DFT results

## Cu(100) (clean surface), ordered monolayer of the carboxylic acid C13H26O2 (R-COOH → RCOO* + ½ H2, R = dodecyl), grafting density 5.26 molecules/nm², 2 per simulation cell
BEEF-vdW on rev-vdW-DF2 geometries results
remark: not checked against measurements
ΔE_rxn per molecule (vs uncoated surface + gas, negative if favourable): -1.29 eV
work function of the bare surface: 4.74 eV

## clean alpha-Al2O3 (0001), ordered monolayer of the carboxylic acid C12H24O3 (R-COOH → RCOO* + H*, R = 11-hydroxyundecyl, H* on a surface anion), grafting density 3.41 molecules/nm², 2 per simulation cell
optB88-vdW on rev-vdW-DF2 geometries results
remark: not checked against measurements
ΔE_rxn per molecule (vs uncoated surface + gas, negative if favourable): -3.75 eV

## Au(111) (clean surface), ordered monolayer of the phosphonic acid C6H7O3P (R-PO(OH)2 → RPO3H* + ½ H2, R = phenyl), grafting density 3.43 molecules/nm², 1 per simulation cell
optB88-vdW on rev-vdW-DF2 geometries results
remark: not checked against measurements; without the herringbone reconstruction
ΔE_rxn per molecule (vs uncoated surface + gas, negative if favourable): -0.87 eV

## Mo(110) (clean surface), ordered monolayer of the thiol C6H6S (R-SH → RS* + ½ H2, R = phenyl), grafting density 4.09 molecules/nm², 2 per simulation cell
rev-vdW-DF2 results
remark: not checked against measurements
ΔE_rxn per molecule (vs uncoated surface + gas, negative if favourable): -2.75 eV
ΔE_rxn per unit area (vs uncoated surface + gas, negative if exothermic): -11.3 eV/nm²
work function of the bare surface: 4.85 eV

## W(110) (clean surface), ordered monolayer of the alkyne C20H38 (R-C≡CH → RCC* + ½ H2, R = octadecyl), grafting density 4.04 molecules/nm², 2 per simulation cell
rev-vdW-DF2 results
remark: not checked against measurements
ΔE_rxn per molecule (vs uncoated surface + gas, negative if favourable): -5.07 eV
ΔE_rxn per unit area (vs uncoated surface + gas, negative if exothermic): -20.5 eV/nm²
work function of the bare surface: 5.06 eV

## Ta(110) (clean surface), ordered monolayer of the thiol C2H6S (R-SH → RS* + ½ H2, R = ethyl), grafting density 4.35 molecules/nm², 1 per simulation cell
rev-vdW-DF2 results
remark: not checked against measurements
ΔE_rxn per molecule (vs uncoated surface + gas, negative if favourable): -2.87 eV
ΔE_rxn per unit area (vs uncoated surface + gas, negative if exothermic): -12.5 eV/nm²
work function of the bare surface: 5.01 eV

## bare Pt(111), ordered monolayer of the thiol C12H10S (R-SH → RS* + ½ H2, R = biphenyl-4-yl), 3.75 molecules per nm², 1 per cell
BEEF-vdW on rev-vdW-DF2 geometries results
remark: not checked against measurements
ΔE_rxn per molecule (vs uncoated surface + gas, negative if favourable): -1.33 eV
work function of the bare surface: 5.91 eV

## bare monoclinic ZrO2(-111), ordered monolayer of the thiol C2H6S (R-SH → RS* + H*, R = ethyl, H* on a surface anion), 2.25 molecules per nm², 1 per cell
BEEF-vdW on rev-vdW-DF2 geometries results
remark: not checked against measurements
ΔE_rxn per molecule (vs uncoated surface + gas, negative if favourable): -1.04 eV

## Ru(0001) (clean surface), ordered monolayer of the carboxylic acid C12H24O2 (R-COOH → RCOO* + ½ H2, R = undecyl), grafting density 5.29 molecules/nm², 1 per simulation cell
optB88-vdW on rev-vdW-DF2 geometries results
remark: not checked against measurements
ΔE_rxn per molecule (vs uncoated surface + gas, negative if favourable): -2.57 eV

## bare monoclinic WO3(001), ordered monolayer of the thiol C11H24S (R-SH → RS* + H*, R = undecyl, H* on a surface anion), 3.69 molecules per nm², 2 per cell
rev-vdW-DF2 results
remark: not checked against measurements; protons moved, so the layer isn't quite the equation's product
ΔE_rxn per molecule (vs uncoated surface + gas, negative if favourable): -1.77 eV
ΔE_rxn per unit area (vs uncoated surface + gas, negative if exothermic): -6.5 eV/nm²

## bare Co(0001), ordered monolayer of the alkyne C14H26 (R-C≡CH → RCC* + ½ H2, R = dodecyl), 3.81 molecules per nm², 1 per cell
r2SCAN+rVV10 on rev-vdW-DF2 geometries results
remark: not checked against measurements
ΔE_rxn per molecule (vs uncoated surface + gas, negative if favourable): -2.96 eV
work function of the bare surface: 5.12 eV

## bare monoclinic HfO2(001), ordered monolayer of the amine C8H19N (R-NH2 → RNH2*, R = octyl), 2.53 molecules per nm², 2 per cell
optB88-vdW on rev-vdW-DF2 geometries results
remark: not checked against measurements; includes a rearrangement of the surface
ΔE_rxn per molecule (vs uncoated surface + gas, negative if favourable): -2.63 eV

## uncoated Cu2O(111) substrate, ordered monolayer of the thiol C11H22S (R-SH → RS* + H*, R = undec-10-enyl, H* on a surface anion), grafting density 4.84 molecules/nm², 3 per simulation cell
rev-vdW-DF2 results
remark: not checked against measurements; a non-stoichiometric surface may be more stable; the molecules pull a cation off the surface, and may etch it
ΔE_rxn per molecule (vs uncoated surface + gas, negative if favourable): -2.42 eV
ΔE_rxn per unit area (vs uncoated surface + gas, negative if exothermic): -11.7 eV/nm²

## bare Ni(111), ordered monolayer of the thiol C2H6S (R-SH → RS* + ½ H2, R = ethyl), 4.81 molecules per nm², 1 per cell
r2SCAN+rVV10 on rev-vdW-DF2 geometries results
remark: not checked against measurements
ΔE_rxn per molecule (vs uncoated surface + gas, negative if favourable): -1.93 eV
work function of the bare surface: 5.02 eV

## (0001)-oriented alpha-quartz SiO2 substrate with 9.7 geminal surface hydroxyls per nm², ordered monolayer of the silanetriol C11H26O4Si (O-H* + R-Si(OH)3 → O-Si(OH)2R* + H2O, R = 11-hydroxyundecyl), grafting density 3.25 molecules/nm², 2 per simulation cell
BEEF-vdW on rev-vdW-DF2 geometries results
remark: not checked against measurements; the silanes aren't cross-linked; includes a rearrangement of the surface
ΔE_rxn per molecule (vs uncoated surface + gas, negative if favourable): -0.94 eV

## bare TiN(100), ordered monolayer of the alkyne C14H26 (R-C≡CH → RCC* + ½ H2, R = dodecyl), 4.48 molecules per nm², 2 per cell
rev-vdW-DF2 results
remark: not checked against measurements
ΔE_rxn per molecule (vs uncoated surface + gas, negative if favourable): -1.26 eV
ΔE_rxn per unit area (vs uncoated surface + gas, negative if exothermic): -5.7 eV/nm²
work function of the bare surface: 3.19 eV

## β-Si3N4(0001) with 6.0 OH and 6.0 NH per nm², ordered monolayer of the aminosilane C14H16F17NSi (O-H* + R-SiMe2(NMe2) → O-SiMe2R* + HNMe2, R = 1H,1H,2H,2H-perfluorodecyl), 2 molecules per nm², 1 per cell
r2SCAN+rVV10 on rev-vdW-DF2 geometries results
remark: not checked against measurements
ΔE_rxn per molecule (vs uncoated surface + gas, negative if favourable): -1.52 eV

## TiO2 (anatase, (101) surface, no adsorbates), ordered monolayer of the phosphonic acid C11H25O3P (R-PO(OH)2 → RPO3H* + H*, R = undecyl, H* on a surface anion), grafting density 3.45 molecules/nm², 2 per simulation cell
r2SCAN+rVV10 on rev-vdW-DF2 geometries results
remark: not checked against measurements
ΔE_rxn per molecule (vs uncoated surface + gas, negative if favourable): -3.19 eV